1. CsK₂Na₂H₅ (No. 12): HSE12s+SOC calculated smallest direct gap 3.705 eV
2. YScIn2N4 (P2/m): r2SCAN0 calculated smallest direct gap 4.194 eV
3. ScGaO₃ (No. 148): GW (G0W0 from r2SCAN) calculated smallest direct gap 6.876 eV
4. dehydroxylated pyrophyllite (Al₂Si₄O₁₁), +0.75% uniaxial strain along [010]: HSE06+D3(BJ) calculated smallest direct gap 6.174 eV, energy relative to the unstrained cell 0.374 meV/atom, uniaxial stress, positive in tension 1.254 GPa
5. Ag₂B₂SeTe₃ (No. 5): HSE06 calculated smallest direct gap 1.787 eV
6. aluminium antimonate (No. 152), on the lattice of AlAsO4: r²SCAN calculated smallest direct gap 3.420 eV
7. SrAgBi (No. 186): WC (remark: doubtful: the gap is so narrow that the bands may be crossed or inverted) calculated smallest direct gap 0.109 eV
8. TiRhAs (No. 216): PBEsol calculated smallest direct gap 1.768 eV